DFT results

Calculations on La₂BiSbO₈ (space group I-4) with mBEEF (remark: doubtful: it includes the strain energy of another functional's geometry) yield an energy relative to the composition-weighted average of LaBiO₄ and LaSbO₄ in their I41/a forms of 2.537 meV per atom.